{"formula": "gas-phase dissociative electron attachment e⁻ + Co(MeCp)(CO)2 → Co(CO)2⁻ + MeCp", "xc": "PBE0-D3(BJ)//ωB97X-D3(BJ)", "remark": "not checked against measurements; the double hybrid and the other functionals disagree; a ground state's spin is unsure", "thermochemical onset at 0 K [eV]": 2.46}